DFT results

When Ga on Sn's site next to Ta on Sn's site in rutile SnO2 (P42/mnm) (charge +1, spin 1/2, about Cs symmetry, nucleus: Sn with 6 O at 2.00 to 2.19 Å, 2.19 Å from the atom with the most spin) is calculated with DD-PBE0 on HSE06 geometries, the atomic spin population (Voronoi partitioning) is -0.006 electrons.